Simulation summary

Q: What does r2SCAN+rVV10 give for a B atom (in BBr2; bonded to 2 Br, and to 3 Cu of the surface) of reacted BBr3 (split into BBr2 (on Cu) and Br (on Cu)) on uncovered (111) face of copper (surface coverage 1.14 nm⁻²) (remark: other products may be lower)?
A: The shortest B-Br bond distance is 1.98 angstrom, the longest B–Br bond is 2.02 angstrom, the shortest B(adsorbate)–Cu(surface) bond length is 2.04 angstrom, the max. B-Cu bond length (adsorbate-substrate) is 2.19 angstrom and the vertical distance above the highest heavy atom of the adsorbate-free surface is 1.6 angstrom.